The (101̄0) face of GaN (t_film = 11.2 Å) was studied in PBEsol (remark: doubtful: it includes the strain energy of another functional's geometry), where its specific surface energy equals 1.86 J/m².
Within LDA, a (100)-oriented slab of As₂CaPd₂ (around 9 Å in thickness, indices relative to the ordered structure's axes, outermost As exchanged for Si) (remark: doubtful) is found to have a density of states N(E) averaged over approximately EF ± 0.2 eV of 0.581 states/eV per atom.
cubic N₄ScTi₃ (space group Pm3̄m) was studied in PBE, where its D_calc equals 5.070 g/cm³, its average nearest-neighbor distance equals 2.155 Å, its a-axis length equals 4.311 Å, its average bond length from Sc to its 6 closest atoms equals 2.155 Å and its average bond length from Ti to its 6 closest atoms equals 2.155 Å.
Within PBE, the La(Hf) defect (site 2 of 2) in orthorhombic Hf₂NbO₈Ru (space group Cmm2) (site fraction 1/4) is found to have an a-axis length of 6.800 Å, a lattice parameter b of 6.911 Å, a c-axis length of 6.461 Å, a ⟨d⟩ from the doped site to its 6 NNs of 2.351 Å and a ΔV_atom/V_atom of 4.463 %.